Calculations on an ordered monolayer of the thiol C11H24S (R-SH → RS* + ½ H2, R = undecyl) on clean Al(111) single-crystal surface (4.84 molecules per nm², 1 per cell) with r2SCAN+rVV10 on rev-vdW-DF2 geometries (remark: this kind of calculation missed its lab check; such changes were mostly too negative; a thicker slab binds a little more weakly) yield a work function difference (coated minus uncoated) of -1.01 eV.
Calculations on an ordered monolayer of the phosphonic acid C10H6F17O3P (R-PO(OH)2 → RPO3H* + H*, R = 1H,1H,2H,2H-perfluorodecyl, H* on a surface anion) on bare tetragonal SrTiO3(001), SrO-ended (1.65 molecules per nm², 1 per cell) with BEEF-vdW on rev-vdW-DF2 geometries (remark: this kind of calculation missed its lab check; such changes were mostly too negative; protons moved, so the layer isn't quite the equation's product) yield a surface-dipole contribution to the work function change on coating (vacuum-level step, no band bending) of 2.24 eV.
With rev-vdW-DF2, we obtain for an ordered monolayer of the phosphonic acid C6H2F5O3P (R-PO(OH)2 → RPO3H* + ½ H2, R = pentafluorophenyl) on bare TiN(100) (3.2 molecules per nm², 2 per cell) (remark: this kind of calculation missed its lab check; such changes were mostly too negative) a work function difference (coated minus uncoated) of 1.59 eV.
Calculations on an ordered monolayer of the amine C12H27N (R-NH2 → RNH2*, R = dodecyl) on uncoated hexagonal La2O3 (0001) (3.74 molecules per nm², 2 per cell) with rev-vdW-DF2 (remark: this kind of calculation missed its lab check; such changes were mostly too negative) yield a surface-dipole contribution to the work function change on coating (vacuum-level step, no band bending) of -1.14 eV.
Calculations on an ordered monolayer of the phosphonic acid C6H6F9O3P (R-PO(OH)2 → RPO3H* + H*, R = 1H,1H,2H,2H-perfluorohexyl, H* on a surface anion) on clean AlN(10-10) surface (2.16 molecules per nm², 1 per cell) with r2SCAN+rVV10 on rev-vdW-DF2 geometries (remark: this kind of calculation missed its lab check; such changes were mostly too negative; protons moved, so the layer isn't quite the equation's product) yield a surface-dipole contribution to the work function change on coating (vacuum-level step, no band bending) of 1.36 eV.
Calculations on an ordered monolayer of the thiol C11H24OS (R-SH → RS* + ½ H2, R = 11-hydroxyundecyl) on bare Rh(111) (4.02 molecules per nm², 1 per cell) with r2SCAN+rVV10 on rev-vdW-DF2 geometries (remark: this kind of calculation missed its lab check; such changes were mostly too negative) yield a work function difference (coated minus uncoated) of -2.08 eV.
With optB88-vdW on rev-vdW-DF2 geometries, we obtain for an ordered monolayer of the amine C6H7N (R-NH2 → RNH2*, R = phenyl) on pristine m-ZrO2(-111) (4.51 molecules per nm², 2 per cell) (remark: this kind of calculation missed its lab check; such changes were mostly too negative) a surface-dipole contribution to the work function change on coating (vacuum-level step, no band bending) of -1.63 eV.
Calculations on an ordered monolayer of the thiol C11H25NS (R-SH → RS* + H*, R = 11-aminoundecyl, H* on a surface anion) on bare anatase TiO2(101) (5.17 molecules per nm², 2 per cell) with optB88-vdW on rev-vdW-DF2 geometries (remark: this kind of calculation missed its lab check; such changes were mostly too negative; protons moved, so the layer isn't quite the equation's product) yield a surface-dipole contribution to the work function change on coating (vacuum-level step, no band bending) of -1.20 eV.